gaseous SiCl2(OEt), name: dichloro(ethoxo)silicon by B2GP-PLYP-D3(BJ)//ωB97X-D3(BJ) (remark: not checked against measurements) -> vertical IE 8.45 eV, first adiabatic ionization energy 7.08 eV, vertical electron affinity (VEA) 1.25 eV, adiabatic EA 2.48 eV, anion VDE 3.44 eV
α-cristobalite SiO₂(101) slab with single (Q3) silanols at a coverage of 4.9 nm⁻², Cl atom (in C10H10ClHf; bonded to Hf; accepting 2 H bonds from O) of the adsorbed product of the step O-H* + HfCp2Cl2 → O-Hf(C5H5)2Cl* + HCl, surface concentration Γ = 0.61 nm⁻² by r²SCAN on r²SCAN+rVV10 geometries (remark: the product may have lower forms) -> Bader charge on Cl in the ground state -0.68 e, Cl Bader charge (core-hole state, incl. hole charge) 0.04 e, gain in QTAIM electron population of the adsorbate due to the core hole (exaggerates the charge transfer) 0.13
tetragonal MoSi₂ (I4/mmm, tetragonal), isolated 1.81 nm thick (110) slab, thickness: 8 atomic layers, adsorbate: F (ordered, top side only), coverage: 5.6 atoms/nm² by RPBE on rescaled r²SCAN geometries -> N(EF) per atom of the conductor 0.313 states/(eV atom)
L21 Pd₂ScAl, monocrystalline with (110) top facet, current flow in the plane of that facet and normal to [11̄0], zero surface specularity by r²SCAN + a Boltzmann size-effect model (remark: not checked against measurements; its bulk resistivity comes from a calculation that missed its lab check; the lattice has imaginary phonons at 295 K in one or more functionals) -> ρ_film (5 nm, 295 K) 26.5 μΩ-cm, ρ_film (10 nm, 295 K) 23.8 μΩ-cm, ρ_film (20 nm, 295 K) 22.4 μΩ-cm
BPSG dielectric containing three boron and two phosphorus atoms per 14 silicon atoms (represented by Si₂₈B₆P₄O₇₅), one NH3 molecule, at the saddle point in the ring of 7 Si, 1 B, 1 P and 9 O atoms forming one cell's bottleneck, centered 2.09 Å from the closest atom of the undeformed glass, with a closest contact of 2.24 Å between H and O by r²SCAN+rVV10 (remark: the glass is a bond-switching model; a lower path may be missing) -> QTAIM charge of the molecule 0.05 e, maximum intramolecular bond length d_max 1.017 Å, displacement of the most displaced atom of the amorphous host 0.63 Å, glass strain energy 0.57 eV
the reaction Cu(hfac)2(g) + 8/3 Al(CH3)3(g) → CuAl2(s) + 2/3 Al(hfac)(CH3)2(g) + 4/3 CF2CCHCCF(g) + 8/3 CO(g) + 4 CH4(g) + 4 HF(g), hfac: hexafluoroacetylacetonate by rev-vdW-DF2 (remark: this method missed its lab check, putting depositions too far uphill) -> ΔE_rxn (electronic) 3.91 eV, ΔG at 200 °C with each gas at 1 bar -2.51 eV, ΔG at 300 °C with each gas at 1 bar -3.77 eV, ΔG at 400 °C with each gas at 1 bar -5.01 eV
CH₃CH₂O adsorbed on the Mo(110) surface precovered with 5.3 × 10^14 Br atoms/cm², 1.12 nm² surface supercell by rev-vdW-DF2 (remark: the layer rearranges into a higher form than its reference, and a lower one may exist) -> adsorbate net charge from Bader charge analysis -0.60 e, work function shift upon adsorption -0.39 eV, largest harmonic frequency of the adsorbed species 3020 cm⁻¹
gas-phase reaction SiCl3(CH2CH2CH3) + Si(NH2)4 → SiCl2(NH2)(CH2CH2CH3) + SiCl(NH2)3, second reactant: a molecular model of an amino group; surface modeled: silicon nitride by transition-state theory with Eckart tunneling on ωB97M-V//ωB97X-D3(BJ) (remark: not checked against measurements; part of the path wasn't followed, so the barrier may be higher; another path may be far faster) -> decadic logarithm of the fraction of reactive collisions in the infinite-pressure limit at 100 °C -15.6, decadic logarithm of the fraction of reactive collisions in the infinite-pressure limit at 200 °C -13.7, decadic logarithm of the fraction of reactive collisions in the infinite-pressure limit at 300 °C -12.5, decadic logarithm of the fraction of reactive collisions in the infinite-pressure limit at 400 °C -11.6
a-Si₃N₄ with 4.3 NH₂/nm² and 4.3 NH/nm², Mo(CO)6 adsorbed on a full inhibitor layer of trichloro(propyl)silane (bound by Si(nPr)Cl3 + H* → SiC3H7Cl2* + HCl; 2.6 per nm²), less one molecule per cell,, 1.16 nm² surface unit cell by transition-state theory on optB88-vdW//r²SCAN+rVV10 (remark: not checked against measurements; one patch of a glass that a learned potential made; the slab has a lower form; with estimated vibrations) -> Arrhenius activation energy of molecular desorption at 250 °C 0.56 eV, log10 of the rate coefficient for molecular desorption in s⁻¹ at 150 °C 9.8, log10 of the rate coefficient for molecular desorption in s⁻¹ at 250 °C 11.1, log10 of the rate coefficient for molecular desorption in s⁻¹ at 350 °C 11.9
4H-SiC(0001), with one OH on each top Si atom, band of the torsion of CH3 bonded to Si (2 modes per cell) at the reacting site after the step O-H* + SiMe3(NMe2) → O-SiMe3* + HNMe2, 1.0 nm² cell by r²SCAN+rVV10 (remark: an idealized termination; the product may have lower forms; less sure, as it couples to atoms that were held) -> intensity-weighted mean harmonic frequency 318 cm⁻¹, harmonic frequency ω of the deuterated analog (D for H) 237 cm⁻¹
wurtzite GaN with 16.7% Sc on the cation sublattice, zero stress, one Ga₄₀Sc₈N₄₈ special quasirandom structure (SQS) by r²SCAN+rVV10 (remark: not checked against measurements) -> ε⊥(0) relative to c at fixed strain 10.12, clamped static relative permittivity along the c axis 11.70
Ruddlesden-Popper Sr4Ti3O10, (001) film clamped to the lattice of SrRuO3, space group I4/mmm, the ideal Ruddlesden-Popper cell's axes a ≤ b, single domain at 0 K and fixed strain by r²SCAN+rVV10 with PBEsol's Born charges and ε∞ (remark: this method missed its lab check; functionals disagree on whether it's polar) -> smallest eigenvalue of the static dielectric tensor 36.1, second-largest principal static dielectric constant 740, static relative permittivity εr (maximum principal value) 890
an O vacancy near the interface of nitrided SiO2 on the polar faces of 4H-SiC, 4.6 Å into the amorphous SiO2 from interface 1, the Si face, (0001), of 4H-SiC against nitrided SiO2, at a site bonded to 2 Si by HSE06 hybrid DFT (remark: one site in one model; this method missed its lab check) -> Fermi contact coupling of 29Si at the atom carrying the most spin, charge state -1 -987.5 MHz
gas-phase dissociation AlMe(iPr) → AlMe + iPr by r²SCAN-D4//ωB97X-D3(BJ) (remark: not checked against measurements) -> bond cleavage energy at 0 K 1.49 eV
a-Al₂O₃ (7.2 OH/nm²), MoCl5 adsorbed on a full inhibitor layer of methanethiol (bound by MeSH + OH* → CH3S* + H2O; 4.5 per nm²), 1.11 nm² surface unit cell by optB88-vdW//r²SCAN+rVV10 (remark: not checked against measurements; one patch of a glass that a learned potential made; the slab has a lower form) -> non-dissociative adsorption energy (negative if bound) -1.64 eV
gaseous InMeEt, name: ethyl(methyl)indium by ωB97M-V//ωB97X-D3(BJ) -> In 5p character of the excess-electron orbital in the relaxed anion 34 %, In 5s character of the excess-electron orbital in the relaxed anion 30 %, C 2p character of the excess-electron orbital in the relaxed anion 20 %, H 1s character of the excess-electron orbital in the relaxed anion 5 %, C 2s character of the excess-electron orbital in the relaxed anion 4 %, proportion of the added electron's orbital lying outside the occupied shells of the free atoms at the optimized anion geometry 7 %